Simulation summary

tetragonal PtCs2I2Cl4 in I4/mmm; r²SCAN+rVV10; mean Bader basin volume V_Bader of Cs 37.2 Å³; mean Bader basin volume V_Bader of Pt 17.2 Å³; mean Bader basin volume V_Bader of I 40.2 Å³; mean Bader basin volume V_Bader of Cl 28.9 Å³
rhombohedral Al8Ni6Mg in R-3; r2SCAN meta-GGA; mean Bader basin volume V_Bader of Mg 5.3 Å³; mean Bader basin volume V_Bader of Ni 23.0 Å³; mean Bader basin volume V_Bader of Al 7.9 Å³
monoclinic Pd2Fe2Ti3As4 in Pm; r2SCAN meta-GGA; mean Bader basin volume V_Bader of Ti 10.4 Å³; mean Bader basin volume V_Bader of Fe 12.4 Å³; mean Bader basin volume V_Bader of Pd 18.0 Å³; mean Bader basin volume V_Bader of As 21.0 Å³
tetragonal Pd4La2GeP3 in P4mm; r2SCAN meta-GGA; mean Bader basin volume V_Bader of La 20.5 Å³; mean Bader basin volume V_Bader of Pd 17.6 Å³; mean Bader basin volume V_Bader of Ge 17.0 Å³; mean Bader basin volume V_Bader of P 17.6 Å³
Y5Ir4Cu in P4/mmm; r2SCAN meta-GGA; mean Bader basin volume V_Bader of Y 14.2 Å³; mean Bader basin volume V_Bader of Ir 26.8 Å³; mean Bader basin volume V_Bader of Cu 23.6 Å³
orthorhombic CuPt2Ge in Fmmm; r2SCAN meta-GGA; mean Bader basin volume V_Bader of Pt 17.3 Å³; mean Bader basin volume V_Bader of Cu 10.4 Å³; mean Bader basin volume V_Bader of Ge 12.0 Å³
YZnAsO in P4/nmm; r2SCAN meta-GGA; mean Bader basin volume V_Bader of Y 13.9 Å³; mean Bader basin volume V_Bader of Zn 13.6 Å³; mean Bader basin volume V_Bader of As 28.2 Å³; mean Bader basin volume V_Bader of O 13.1 Å³
rhombohedral U3LiK3S8 in R-3m; r²SCAN+rVV10; mean Bader basin volume V_Bader of K 21.6 Å³; mean Bader basin volume V_Bader of Li 4.1 Å³; mean Bader basin volume V_Bader of U 19.7 Å³; mean Bader basin volume V_Bader of S 34.0 Å³